Calculated properties

Calculations on a Cl_i center in cubic boron nitride (chemical potentials referenced to the elemental phases) with rev-vdW-DF2 with HSE06 band edges (remark: a lower state may be missing; not checked against measurements) yield a formation energy with Fermi level in mid gap of 17.79 eV and a most stable charge with Fermi level in mid gap of 1 e.
Calculations on the reaction Cu(cod)* → Cu(cyclo[CCH2CH2CHCHCH2CH2CH])* + H* on Al-terminated θ-CuAl2(001) (cod: 1,5-cyclooctadiene) with harmonic transition-state theory on RPBE//rev-vdW-DF2 (remark: the surface itself rearranges) yield a log10 of the backward rate constant in s⁻¹ (300 °C, per site at unit coverages) of 5.4.
With r²SCAN, we obtain for an O atom (bonded to 4 In; 2.85 Å from the defect) at an O vacancy (charge +2; the missing O was bonded to 2 In and 1 Zn; nearest metals Zn at 2.0 Å, In at 2.4 Å, In at 2.5 Å, In at 3.4 Å and In at 3.5 Å) in a-InGaZnO (In:Ga:Zn = 5:1:3) (remark: not checked against measurements; a learned potential made the glass; without the cell's charged background, about 0.2 eV higher per unit of positive charge; with the core hole its sign may differ) an initial-state O 1s binding-energy shift (relative to its element's mean in the defect-free film) of -0.18 eV and an initial-state O 1s binding-energy shift (relative to the same atom without the defect) of 0.14 eV.
Calculations on the reaction Ru(PhEt)(chd)* → Ru(cyclo[CH2CHCHCHCHCH])(PhEt)* + H* on Ru(0001) precovered with 0.6 PhEt per nm² (1.59 nm² cell, PhEt: ethylbenzene, chd: 1,3-cyclohexadiene) with optB88-vdW//rev-vdW-DF2 (remark: the same calculation in rev-vdW-DF2 missed its lab check on clean surfaces' barriers) yield an activation barrier from the adsorbed reactant of 0.89 eV and an energy of the transition state less that on the clean surface, both relative to the gas of 0.09 eV.
With HSE06, we obtain for a vacancy of N next to interstitial H in β-Si3N4 [P63/m] (charge -3, spin 1/2, on the N site with 3 Si at a mean 1.74 Å, about Cs symmetry, nucleus: N with 3 Si at 1.68 to 2.06 Å, 2.06 Å from the atom with the most spin) a principal ¹⁴N hyperfine value (smallest in size) of 36.8 MHz, a principal ¹⁴N hyperfine value (middle in size) of 36.9 MHz, a principal ¹⁴N hyperfine value (largest in size) of 42.4 MHz and a core-polarization part of the isotropic ¹⁴N hyperfine coupling of -1.14 MHz.
With LDA on r²SCAN+rVV10 geometries, we obtain for an orthorhombic (Pca2_1) Hf0.5Zr0.5O2(001) ferroelectric capacitor with Ti-terminated TiN(111) electrodes at zero bias (6-cation-layer ordered-alloy film, NaCl-type TiN coherently strained to it, single domain, atomically abrupt interfaces, cubic fluorite as the polarization reference) (remark: not checked against measurements; the film is so thin that its interfaces distort its middle; the film became distorted at an interface) an out-of-plane electric field in the film (negative if it opposes the polarization) of -2.4 MV/cm.
Calculations on Sc on Al's site next to interstitial H in wurtzite AlN [P63mc] (charge -1, Cs symmetry, local vibrational mode: the highest of 3, mainly a stretch of Sc-H) with RPBE at r²SCAN's lattice yield a harmonic wavenumber of 1715 cm-1.
Calculations on tungsten (110) substrate carrying an adsorbed layer of atomic carbon (surface cell area 1.14 nm²) with rev-vdW-DF2 yield a work function (0.9 per nm²) of 5.04 eV, a mean Bader charge per adsorbate (0.9 per nm²) of -1.44 e, a work function (3.5 per nm²) of 5.04 eV and a mean Bader charge per adsorbate (3.5 per nm²) of -1.35 e.